Within r2SCAN with HSE06 band edges, Ir on a GaP(001) substrate (remark: this method failed a lab check: a barrier's change between two contacts on one III–V crystal; this method failed a lab check: a barrier's change between two nitrides or other such compounds on Si or Ge) is found to have a Schottky barrier to the conduction band of 0.983 eV and a Schottky barrier to the valence band of 1.25 eV.

Hf on a CdSe(0001) substrate was studied in r2SCAN with HSE06 band edges (remark: this method failed a lab check: a barrier's change between two contacts on one III–V crystal; this method failed a lab check: a barrier's change between two nitrides or other such compounds on Si or Ge), where its Schottky barrier to the conduction band equals -0.234 eV and its Schottky barrier to the valence band equals 1.65 eV.

CdF₂(111) contacted by HoRh(110) was studied in r2SCAN+rVV10 with HSE06 band edges (remark: this method failed a lab check: a barrier's change between two metals on one substrate; 4f levels left out), where its Schottky barrier to the conduction band equals -0.0440 eV and its Schottky barrier to the valence band equals 5.27 eV.

Gd on BeTe(110) was studied in r2SCAN with HSE06 band edges (remark: this method failed a lab check: a barrier's change between two contacts on one III–V crystal; this method failed a lab check: a barrier's change between two nitrides or other such compounds on Si or Ge; 4f levels left out), where its Schottky barrier to the conduction band equals 0.854 eV and its Schottky barrier to the valence band equals 1.55 eV.

Within r2SCAN+rVV10 with HSE06 band edges, Cmcm LaRh(111) on Fm-3m MgO(100), fit 2 (remark: this method failed a lab check: a barrier's change between two metals on one substrate) is found to have a Schottky barrier to the conduction band of 2.68 eV and a Schottky barrier to the valence band of 4.02 eV.

NiSi2 on ZnS(001) was studied in r2SCAN with HSE06 band edges (remark: this method failed a lab check: a barrier's change between two contacts on one III–V crystal; this method failed a lab check: a barrier's change between two nitrides or other such compounds on Si or Ge), where its Schottky barrier to the conduction band equals 1.56 eV and its Schottky barrier to the valence band equals 1.80 eV.

hexagonal GaN(101̄0) contacted by Os(101̄1) was studied in r2SCAN+rVV10 with HSE06 band edges (remark: this method failed a lab check: a barrier's change between two metals on one substrate), where its Schottky barrier to the conduction band equals 1.18 eV and its Schottky barrier to the valence band equals 2.02 eV.

SnO₂(101) contacted by PtCoO₂(0001) was studied in r2SCAN+rVV10 with HSE06 band edges (remark: this method failed a lab check: a barrier's change between two metals on one substrate), where its Schottky barrier to the conduction band equals 1.25 eV and its Schottky barrier to the valence band equals 1.60 eV.

Ge(111) contacted by Os(0001), fit 3 was studied in r2SCAN+rVV10 with HSE06 band edges (remark: this method failed a lab check: a barrier's change between two metals on one substrate), where its Schottky barrier to the conduction band equals 0.786 eV and its Schottky barrier to the valence band equals -0.115 eV. Experiment gives Os on Ge a Schottky barrier for electrons of 0.4 eV (300 K, n-type).

Within r2SCAN with HSE06 band edges, NiSi on an InP(110) substrate (remark: this method failed a lab check: a barrier's change between two contacts on one III–V crystal; this method failed a lab check: a barrier's change between two nitrides or other such compounds on Si or Ge) is found to have a Schottky barrier to the conduction band of 0.239 eV and a Schottky barrier to the valence band of 1.10 eV.

SrO(100) contacted by CoGa(110) was studied in r2SCAN+rVV10 with HSE06 band edges (remark: this method failed a lab check: a barrier's change between two metals on one substrate), where its Schottky barrier to the conduction band equals 2.90 eV and its Schottky barrier to the valence band equals 1.87 eV.

Within r2SCAN with HSE06 band edges, NiSi on a GaP(001) substrate (remark: this method failed a lab check: a barrier's change between two contacts on one III–V crystal; this method failed a lab check: a barrier's change between two nitrides or other such compounds on Si or Ge) is found to have a Schottky barrier to the conduction band of 1.18 eV and a Schottky barrier to the valence band of 1.06 eV.